ScInN2 (P-4m2), (001) biaxial strain, ε∥ = +1%, ε⊥ = 0 by DFT (PBE) => electron band mass 0.26 m₀
GaInN2 (R-3m) by DFT (PBEsol) => electron band mass 0.28 m₀
MgGeO2 (R-3m) by DFT (PBE) => electron band mass 0.51 m₀
GaAlP2 (P3m1) by DFT-LDA => electron band mass 0.28 m₀